First-principles data

* TiO₂-II(021) surface (#60): r²SCAN surface energy 1.12 J/m2; vs lab value: TiO2 (rutile, P42/mnm): mean surface energy = 2.2 J/m² (anhydrous surface)
* Cu2InAlO4 (P2/c), (12-1) surface: r²SCAN surface energy 0.83 J/m2
* monoclinic CsGa₃Th₃Te₃(001) surface (#12), another cut: r2SCAN+rVV10 surface energy 0.52 J/m2
* monoclinic BiHf₇Si₇O₂₇(BO₃)(O₂) (#6), (100) surface plane: r2SCAN+rVV10 surface energy 0.63 J/m2
* orthorhombic BaGe₂(210) surface: r²SCAN surface energy 0.46 J/m2
* triclinic Ag₁₅HgCd₈Ge₇BSe₃₂(011̄) surface (#1): r²SCAN surface energy 0.26 J/m2
* rhombohedral CoNi₆N(213̄1) surface (#148): r²SCAN surface energy 2.05 J/m2
* trigonal Mg₁₅Te₄Se₁₁(112̄2) surface (#156): r²SCAN surface energy 0.54 J/m2
* monoclinic Cu₅S₃(201) surface (#12): PBEsol (remark: perhaps lowered by a distortion) surface energy 0.44 J/m2
* tetragonal MgTiVO₄(102) surface (#91): r2SCAN+U (remark: may be polar) surface energy 1.64 J/m2
* rhombohedral Ti₃N₂F₂(0001) surface (#166): r²SCAN surface energy 0.04 J/m2
* trigonal Mg₂CdB₃₀C₆N₂₄(0001) surface (#147): r²SCAN surface energy 0.06 J/m2
* monoclinic CoRuP₂(010) surface (#4), no spin: r²SCAN surface energy 1.90 J/m2
* monoclinic BeAl₂SiN₄(230) surface (#7): r²SCAN (remark: may be polar) surface energy 2.34 J/m2
* orthorhombic CdS₂(001) surface (#61): r2SCAN+rVV10 surface energy 0.45 J/m2
* Fe3Al4 (C2/m), (010) surface: r²SCAN surface energy 2.00 J/m2